When AgCu₃In₃ (I4mm, tetragonal) is calculated with HSE12s (remark: doubtful: it relaxed to a cell whose proportions differ from the given one's by over 8%), the volume is 17.9 Å^3/atom.

We ran r2SCAN meta-GGA on Ni3N (P6322) (+1% biaxial strain in the (10-10) plane) and found that its volume is 9.7 Å^3/atom.